Simulation summary

Task: estimate the PBE+D3(BJ) result for WSSe [No. 187].
Answer: a 3.213 Å, cell length c 24.90 Å, theoretical density 8.798 g/cm³, mean NN distance 2.462 Å, shortest bond length from Se to its first coordination sphere 2.523 Å and d_max from Se to its first coordination shell 2.529 Å

Q: What does GGA-PBE give for YbZnS2 [R-3m] (at 2 GPa)?
A: The a is 3.800 Å, the cell length c is 18.17 Å, the theoretical density is 6.635 g/cm³, the mean NN distance is 2.625 Å, the shortest bond length from Zn to its first coordination sphere is 2.582 Å and the d_max from Zn to its first coordination shell is 2.582 Å.

In the lab, SiO2 (P42/mnm) shows a = 4.179, c = 2.665 Å (stishovite, 298 K, X-ray diffraction) and a density of 4.28 g/cm³ (stishovite, ambient conditions).
Q: What does GGA-PBE give for stishovite (SiO₂)?
A: The a is 4.238 Å, the cell length c is 2.691 Å, the theoretical density is 4.130 g/cm³ and the mean NN distance is 1.774 Å.

Q: What does PBE+U give for MnFeF₅ [No. 15]?
A: The a is 8.783 Å, the b lattice parameter is 6.388 Å, the cell length c is 7.611 Å and the β (conventional cell) is 115.9 degrees.

Q: What does GGA-PBE give for PbGe3S2Se2 [Imm2]?
A: The a is 5.695 Å, the b lattice parameter is 5.735 Å, the cell length c is 11.76 Å, the theoretical density is 5.598 g/cm³ and the mean NN distance is 2.626 Å.

Task: estimate the r²SCAN result for PtCo₃Ge₂Si₂ [No. 6] (external pressure of 3 GPa).
Answer: a 5.272 Å, b lattice parameter 3.248 Å, cell length c 5.995 Å, theoretical density 9.272 g/cm³, mean NN distance 2.310 Å and shortest bond length from Pt to its first coordination sphere 2.420 Å

In the lab, Pd2Si (P-62m) shows a = 6.528, c = 3.437 Å (Fe2P type (C22), Si-rich limit) and a density of 9.59 g/cm³.
Task: estimate the LDA result for Fe2P-type Pd₂Si.
Answer: a 6.415 Å, cell length c 3.424 Å, theoretical density 9.836 g/cm³, mean NN distance 2.434 Å, shortest bond length from Si to its first coordination sphere 2.386 Å and d_max from Si to its first coordination shell 2.613 Å

Task: estimate the GGA-PBEsol result for ordered Ga₀.₅Al₀.₅P₀.₂₅As₀.₇₅ [No. 8] ([100] axis strained uniaxially by -1%).
Answer: a 13.03 Å, b lattice parameter 3.978 Å, cell length c 6.891 Å, theoretical density 4.238 g/cm³, mean NN distance 2.403 Å and shortest bond length from P to its first coordination sphere 2.359 Å